Computed values

Compound; Case; Functional; Remark; ⟨τph-def⁻¹⟩ at 1.5 THz [ns⁻¹]; ⟨τph-def⁻¹⟩ at 2 THz [ns⁻¹]; ⟨τph-def⁻¹⟩ at 3 THz [ns⁻¹]; ⟨τph-def⁻¹⟩ at 4 THz [ns⁻¹]; ⟨τph-def⁻¹⟩ at 6 THz [ns⁻¹]; ⟨τph-def⁻¹⟩ at 8 THz [ns⁻¹]
corundum-type gallium oxide; chromium-for-gallium substitution, neutral, 3 unpaired electrons, 1e20 defects/cm³; HSE06 (partly with r²SCAN force constants) + T-matrix and Boltzmann transport; "the same calculation in r2SCAN missed its lab check; leaves out scattering by the defect's spin or reorientation"; 0.16; 0.51; 2.8; 15; 33; 30